Calculated properties

HSE06 hybrid DFT predicts that ScB3O6 in C2 has a magnetic moment of 0.00 μB per atom.
r2SCAN meta-GGA predicts that intermetallic PrAgAl2 in R-3m (remark: 4f moments left out) has a magnetic moment of 0.00 μB per atom.